First-principles data

| Formula | Symmetry | Case | Theory | Remark | Result |
|---|---|---|---|---|---|
| AgCNS | Pnnm, No. 58 | +1.5% (001) biaxial strain, out-of-plane dimension fixed | r2SCAN+D3(BJ)+SOC | - | elastic strain energy 1.646 meV/atom; avg. in-plane stress (+ = tension) 0.862 GPa |
| Hf2Ru | I4/mmm, No. 139 | - | DFT (r2SCAN) | - | electronic DOS in a window of about ±0.2 eV centered on the Fermi energy 0.930 states/eV per atom; average vF 3.577 10⁵ m/s; Drude ħω_p (rms average over x, y and z) 4.636 eV; Drude ħω_p (ab-plane component) 5.159 eV; c-axis Drude plasma frequency 3.351 eV; orientationally averaged ρλ figure of merit 10.13 10⁻¹⁶ Ω m² |
| BSe | R-3m | - | HSE06+D3(BJ) | - | calculated VBM–CBM gap 2.65 eV |
| Ba3CaTe4 | Cmmm, No. 65 | - | PET-MAD-S 1.6+D3(BJ) (machine-learned potential) | - | volume per atom 40.1 Å³ per atom |
| MgLu2HfO6 | R-3 | on the lattice of MgLa2HfO6 | DFT (r2SCAN) | - | mean NN distance 2.145 angstrom; Lu-site bond length averaged over the 3 nearest neighbours 2.220 angstrom |
| CrTiSiC3 | P3m1, No. 156 | - | vdW-DF2 | - | electronic DOS in a window of about ±0.2 eV centered on the Fermi energy 0.350 states/eV per atom; spin polarisation near the Fermi level 28.63 %; largest local magnetic moment (spin contribution) 1.860 Bohr magnetons |
| lanthanum monosilicide | Pnma, No. 62 | with the lattice vectors of ZrSi | HSEsol | - | calculated VBM–CBM gap 0.00 eV |
| BaPtAlSn2 | Imm2, No. 44 | - | DFT-PBEsol | - | electronic DOS in a window of about ±0.2 eV centered on the Fermi energy 0.325 states/eV per atom; Voigt–Reuss–Hill shear modulus 29.11 GPa; modulus of elasticity (Hill average) 76.93 GPa; Poisson's ratio (Hill) 0.322; longitudinal wave velocity of the polycrystalline aggregate 3.714 km/s; polycrystalline shear wave velocity 1.905 km/s |
| ZnZrO3 | Pnma | - | DFT-PBEsol | - | bulk modulus 184 GPa |
| Na2InSbI6 | R3, No. 146 | - | r2SCAN+D3(BJ) | - | volume per atom 39.9 Å³ per atom |
| BaMgAl3 | I-4m2 | - | PET-OMAD-S (machine-learned potential) | - | formation energy from the elements -0.17 eV atom⁻¹ |
| LaMgNi2Ga2 | P-3m1, No. 164 | under 9 GPa | HSEsol | without LO-TO splitting | highest optical phonon frequency at Γ 351 cm⁻¹ |